Calculations on H in an interstitial position (H_i) in HoPdCu4 [Cmmm, #65] with r²SCAN (remark: 4f moments left out) yield a binding energy of a single interstitial H atom of -0.03 eV, a ΔV_rel(H_i) of 2.4 Å³ and a change in total magnetization of the cell upon insertion of one H atom of 0.00 Bohr magnetons.

Calculations on Ta7Mo2Hg [P4/nmm, #129] with r²SCAN+rVV10 yield a net spin moment of 0.00 μB/atom.

With r²SCAN, we obtain for Tc2Al2GeSi [Pc, #7] a net spin moment of 0.00 μB/atom.

Calculations on GaSb with 10% AlSb, doped with 10^19 cm⁻³ Cd, grown at 525 °C with anion share 0.45 with our DFT code (r²SCAN) (remark: an upper limit) yield a log10 of the compensating charge density in e/cm³ of 12.

Calculations on YbAu2 [Imma, #74] with r²SCAN+rVV10 yield a density of 14.77 g cm⁻³, a decomposition energy ΔEd (compound minus competing phases) of 14 meV atom⁻¹, a cohesive energy per atom of 4.09 eV atom⁻¹ and a N(EF) of 0.55 per eV per atom.

With r²SCAN+rVV10, we obtain for olivine LiInGeO4 a ΔEf of -2.02 eV atom⁻¹.

Calculations on ε-ZrH2 [I4/mmm] with r²SCAN+rVV10 yield a ΔEf of -0.66 eV atom⁻¹. In experiments on ZrH2 (I4/mmm), the formation enthalpy is -169 kJ/mol (single crystal, 298 K).

Calculations on Ca2YPt [P21/c, #14] with r²SCAN yield a density of 4.89 g cm⁻³, a cohesive energy per atom of 4.16 eV atom⁻¹ and a N(EF) of 0.881 per eV per atom.

With band alignment in G0W0 (on r²SCAN's bands), we obtain for LiTiON (0001) [P-3m1, #164] a G₀W₀ ionisation potential (IP) of 7.74 eV and a G0W0 electron affinity of the most stable surface of 4.63 eV.

With r²SCAN, we obtain for Ba6Ta2O11 [Cm, #8] a ΔEf of -3.10 eV atom⁻¹.

With r²SCAN, we obtain for the (101) surface of ZrNiSi [Pnma] (no spin) an electron work function of 3.41 eV.

Calculations on a crystal of Ga2O3 with magnesium doping of 10^18 per cm³, thermally annealed at 700 °C following 800 °C growth at anion share 0.9 under hydrogen at 10^−2 bar with VASP (PBEsol with hybrid band edges) (remark: hydrogen from H2 or its compound with the anion, whichever gives it the lower chemical potential) yield an acceptor level measured from the valence-band edge of 1.14 eV.

Calculations on UFe2Si2 [I4/mmm] with r²SCAN yield a net spin moment of 0.43 μB/atom.

Calculations on CuGaSnSe4 (100) [I-4, #82] (against: TiO2) with band alignment (HSE06, as a correction to r²SCAN+rVV10) yield a HSE06 conduction band offset at the most stable surface relative to rutile TiO2 of 0.00 eV, a HSE06 hole injection barrier from rutile TiO2 of -1.98 eV and a HSE06 minimum band offset relative to rutile TiO2 of -1.98 eV.

Calculations on K2VO2(PO4) [P21/m, #11] with r²SCAN yield a calculated Eg^dir of 3.38 eV.

Calculations on KRhPb4 [P4/nbm] with PBE yield a ΔEf of -0.14 eV atom⁻¹.

With r²SCAN+rVV10, we obtain for BaBeS2 [P21/c] a ΔEf of -1.80 eV atom⁻¹.

Calculations on Ag2ZnCl4 [Fd-3m, #227] with PBEsol, at 300 K with vibrations yield an atomic volume at 300 K with phonon contributions (PBEsol) of 22.36 Å³/atom.

With HSE (33% exact exchange) defect energies in mass action, we obtain for InAs with 47% GaAs, doped with 10^20.11 cm⁻³ Zn, grown at 900 °C with anion share 0.65 and 10^−1 bar of hydrogen, annealed at 400 °C (remark: in holes, at the solubility limit) a log10 of the doping limit in cm⁻³ of 20.00.

With HSE06, we obtain for PbCdF4 [I41/amd] a calculated Eg^dir of 5.49 eV.

With r²SCAN, we obtain for InP: InP with 1 Si and 2 H added, and 2 In removed, structure c06120 an energy change from the start of -0.28 eV.

Calculations on CaTm2HfS6 [R3, #146] with HSE06 (remark: 4f levels left out) yield a calculated Eg^dir of 3.05 eV.

Calculations on WOSe3 [C2/c, #15] with r²SCAN+rVV10 yield a ΔEf of -0.62 eV atom⁻¹.

Calculations on Pt on BO2-terminated BaZrO3 under −2% strain with Ca and Ti in the oxide surface region and Ir as the first metal layer with our DFT code (LDA) yield a work of separation per unit area of 3.79 J/m2.